Computed values

When a lone Bi adatom at a square-microfaceted A step on Pt(111) is calculated with transition-state theory on RPBE with PBEsol's prefactor (remark: the same calculation in r2SCAN+rVV10 missed its lab check on barriers), the rate per path of hopping along the step's foot (25 °C) is 11000 s⁻¹, the rate per path of hopping along the step's foot (100 °C) is 500000 s⁻¹, the rate per path of hopping along the step's foot (250 °C) is 3.9e+07 s⁻¹ and the rate per path of hopping along the step's foot (400 °C) is 4.4e+08 s⁻¹.